DFT results

compound & space group & functional & result \\
\hline
CaAu3Ga2 & P63/mmc & r²SCAN & Bader volume averaged over Ca sites 13.6 Å³; Bader volume averaged over Au sites 23.4 Å³; Bader volume averaged over Ga sites 16.3 Å³ \\
CaMg30FeO32 & P4/mmm & r2SCAN+U & Bader volume averaged over Ca sites 9.8 Å³; Bader volume averaged over Mg sites 4.5 Å³; Bader volume averaged over Fe sites 8.9 Å³; Bader volume averaged over O sites 14.2 Å³ \\